Simulation summary

Hg3PI3 (space group Pm) (in the Hg3AsI3 lattice) was studied in PBEsol, where its mean electron mass equals 0.08 m_e.
SnCdNaKS4 (space group C2) was studied in MGGAC, where its mean electron mass equals 0.41 m_e.
Within PBEsol, TaPbNO2 (space group Imma) (in the BaTaNO2 lattice) (remark: doubtful) is found to have a mean electron mass of 0.40 m_e.
Li4BaSb2 (space group R-3m) was studied in SCAN+rVV10, where its mean electron mass equals 0.40 m_e.